DFT results

formula  symmetry  theory  interband ε2 (0.5 eV)  interband ε2 (0.75 eV)  interband ε2 (1 eV)  interband ε2 (1.25 eV)  interband ε2 (1.5 eV)  interband ε2 (2 eV)
RhCu  R-3m  r2SCAN  101  60  48  34  27  16